Computed values

## Al<sub>0.625</sub>Ga<sub>0.375</sub>As/In<sub>0.625</sub>Ga<sub>0.375</sub>P heterojunction (substrate: GaAs(001))
HSE06+SOC results
CBO (In<sub>0.625</sub>Ga<sub>0.375</sub>P relative to Al<sub>0.625</sub>Ga<sub>0.375</sub>As): -0.307 eV
VBO (Al<sub>0.625</sub>Ga<sub>0.375</sub>As relative to In<sub>0.625</sub>Ga<sub>0.375</sub>P): 0.0973 eV
calculated bandgap of Al<sub>0.625</sub>Ga<sub>0.375</sub>As: 1.95 eV
calculated bandgap of In<sub>0.625</sub>Ga<sub>0.375</sub>P: 1.75 eV